First-principles data

L12 FePd3 [Pm-3m], Si substituting for Pd, 1 in 24
functional: r2SCAN meta-GGA
max. atomic spin moment m_s: 3.497 μB

InGa2P2As [P3m1], Se substituting for As (site 2 of 2), 1 in every 6 substituted
functional: r2SCAN+D3(BJ)
remark: doubtful: it includes the strain energy of another functional's geometry
energy of substitution: 0.62 eV

Pt5AlSi [P4/mmm]
functional: DFT-LDA
near-Fermi-level density of states (DOS, window half-width ≈ 0.4 eV): 0.453 states/eV per atom

LiVSi2O6 clinopyroxene(110) surface [C2/c], t_film = 12.5 Å
functional: DFT (PBEsol)
electron work function: 4.18 eV